| compound | symmetry | system | experiment | method | remark | result |
|---|---|---|---|---|---|---|
| delafossite LaCuO2 | R-3m | +1% uniaxial strain along [11-20] | - | WC | - | computed direct band gap 2.420 eV |
| Na2Hf2O5 | C2/m | [100] axis strained uniaxially by -0.75% | - | HSE06 | - | computed direct band gap 5.029 eV |
| MgFePt2 | P4/mmm | +1% biaxial strain parallel to (001) | - | PBEsol+DMFT | - | computed VBM–CBM gap 0.00 eV |
| Zr6PdIn | Pm-3 | - | - | PBEsol | - | bulk elastic modulus 115 GPa |
| ScCo2Cd | C2/m | - | - | PBEsol+DMFT | - | largest screened d-shell local moment in the paramagnetic phase 0.434 μ_B; largest equal-time local magnetic moment of any d shell 1.425 μ_B; mass enhancement factor 1.784 |
| MgCdAl4O8 | F-43m | - | - | r2SCAN | - | V/N 10.0 Å³/atom |
| RbB2NbO6 | R-3 | - | - | MACE-MPA-0 (machine-learned potential) | doubtful; without LO-TO splitting | top zone-centre optical mode 1166 cm-1 |
| zinc-blende CdS | F-43m | -1.5% uniaxial strain along [111] | unstrained CdS (sphalerite, F-43m): band gap = 2.42 eV (298 K) | GW (G₀W₀@HSE06) | - | computed direct band gap 2.458 eV |
| MgZn2S3 | P31m | - | - | r2SCAN | without LO-TO splitting | top zone-centre optical mode 373 cm-1 |
| CuAgB2S4 | I-4 | - | - | r2SCAN | - | bulk elastic modulus 110 GPa |
| Sr2SbSnBi | P21/m | - | - | HSE06 | doubtful: the gap is so narrow that the bands may be crossed or inverted | computed direct band gap 0.371 eV |
| LaZr3 | P-6m2 | - | - | mBEEF | - | V/N 25.4 Å³/atom |